Simulation summary

N-doped amorphous In-Ga-O (one N_O, In:Ga = 1:5), O site, d(Ga–O) = 1.84, 1.91, 1.95 Å in the defect-free cell, EF = E_CBM, chemical potentials from ½N2 and ½O2
functional: HISS
remark: a learned potential made the glass; not checked against measurements, and a related check on crystals missed; a single hole may be bound too weakly; one site in one model
formation energy in charge state 0: 4.59 eV

HfHI3 + AlH3 → HfH2I2 + AlH2I (gas-phase ligand exchange)
functional: collision-limit rate theory on ωB97M-V//ωB97X-D3(BJ)
remark: not checked against measurements; no saddle was found, and the real rate may be far lower; the pair may be trapped as a complex
upper limit to log10 of the reaction efficiency k/k_coll at 100 °C (high-pressure limit): -4.8
upper limit to log10 of the reaction efficiency k/k_coll at 200 °C (high-pressure limit): -3.5
upper limit to log10 of the reaction efficiency k/k_coll at 300 °C (high-pressure limit): -2.6
upper limit to log10 of the reaction efficiency k/k_coll at 400 °C (high-pressure limit): -1.9

gas-phase reaction WOCl4(py) + e⁻ → WCl4(py)⁻ + O, py: pyridine
functional: B2GP-PLYP-D3(BJ)//ωB97X-D3(BJ)
remark: not checked against measurements
thermochemical onset at 0 K: 4.29 eV

clean Si-Co-Si trilayer-terminated CoSi2(111), C atom (in C6H18N3Si; bonded to 3 H and N; one of 6 alike) of reacted SiH(NMe2)3 (split into C6H18N3Si (on Co and Si) and H (on Co)), adsorbed at an areal density of 0.91/nm²
functional: RPBE ΔSCF on r2SCAN+rVV10 geometries
remark: not checked against measurements; other products may be lower
work-function-corrected C 1s BE shift (adsorbate-free surface Φ added) relative to C coordinated to 3 H and one N in tris(dimethylamino)silane (TDMAS) vapor: -0.08 eV

monoclinic ZrO2 (space group P21/c), Zr-site Pt (Pt_Zr), total spin moment of 1 μB in the +1 charge state and 0 μB in the 0 charge state
functional: DD-r2SCAN
trap level Et − Ev (+1/0): 1.23 eV
donor ionization energy (+1/0): 4.78 eV

Si(100)-(2×1), with one F on each dimer atom, recoil ejection of Si from the surface, kick along the outward normal to the Si atom, which has 4 Si-Si bonds to the surface and lies 2.71 Å below the highest atom, 1.18 nm² cell at 0 K
functional: RPBE on r2SCAN geometries
remark: the same calculation in r2SCAN missed its lab check on differences between elements' cohesive energies
energy to remove a neutral Si atom to infinity without relaxation: 8.18 eV

CH2CHC(ads) → CHCHC(ads) + H(ads) on the Rh(100) surface
functional: rev-vdW-DF2
carbon-hydrogen distance in the activated complex (bond being broken): 1.55 Å
TS imaginary mode frequency with a frozen slab (absolute value): 793 cm-1
net adsorbate charge at the transition state from Bader analysis: -0.39 e
zero-point energy contribution to the forward activation barrier: -0.14 eV

Mo(110), with half a layer of O in threefold hollows (2×1), one impact of a neutral 15 eV Ar atom, incident along the normal, on a line that passes 0.97 Å from Mo 0.1 Å below the top and 1.70 Å from Mo at the top, slab at 0 K, depths below the host's highest atom, negative above it
functional: r2SCAN molecular dynamics
remark: one trajectory, not a mean
projectile kinetic energy at 52.7 fs: 2.80 eV
projectile kinetic energy at 67.5 fs: 4.52 eV
projectile kinetic energy at 81 fs: 5.07 eV
projectile kinetic energy at 94.1 fs: 5.21 eV
projectile kinetic energy at 107 fs: 5.23 eV
projectile kinetic energy at 119.9 fs: 5.22 eV

reaction Ir(CH2CHCHCH2)(Cp)* → Ir(CH2CHCHCH2)* + (Cp)* on Ir(211) precovered with 7.7 NH per nm², cell cross-section 1.82 nm^2
functional: RPBE//rev-vdW-DF2
remark: any barrier to entering the layer is left out
transition-state energy relative to the gas-phase reactant: 2.80 eV

tantalum atom replacing ruthenium at the Σ3 [1-10](111) symmetric tilt grain boundary in RuAl of CsCl type, solute at its minimum-energy site, area per solute 0.62 nm²
functional: DFT-r2SCAN
closest Ta-Ru separation at the solute atom: 2.39 Å
closest Ta-Al separation at the solute atom: 2.65 Å
atoms-in-molecules (AIM) charge of the Ta solute atom: 0.78 e
atomic magnetic moment of the Ta solute, Hirshfeld partitioning: 0.00 Bohr magnetons
Voronoi atomic volume of segregated Ta: 14.5 Å³

H3PO4-assisted hydrolysis of the Si–N bond in the SiCN cluster model Si(OH)3-NHSi(CH3)3 in aqueous solution, microsolvated by 3 extra waters, 1 mol/L etchant, associative route
functional: ωB97M-V/SMD//B3LYP-D4
remark: this method missed its lab check
electronic energy of the reactant complex relative to the isolated reactants: -75.7 kJ/mol
electronic energy of the first transition state (Si-O bond formation) relative to the separated reactants: -52.3 kJ/mol
relative electronic energy of the first intermediate (adduct, separated reactants = 0): -63.2 kJ/mol
second-step (H transfer) transition-state electronic energy relative to the reactants at infinite separation: -58.3 kJ/mol
electronic energy change on forming the second intermediate (an adduct) from the isolated reactants: -63.1 kJ/mol
electronic energy change from the separated reactants to transition state 3 (Si-N bond dissociation): -43.3 kJ/mol

a-MgSiO3, one triplet O2 molecule, lowest-energy interstitial site of one cell, centre 2.73 Å from the nearest pristine host atom, shortest contact with the host O···Mg 2.68 Å
functional: r2SCAN+rVV10
remark: not checked against measurements; a learned potential made the glass; the search can miss sites where the gas takes an electron or reacts
ΔE_sol (free gas → dissolved state, negative if exothermic): -0.31 eV
ZPE correction to E_sol: 0.03 eV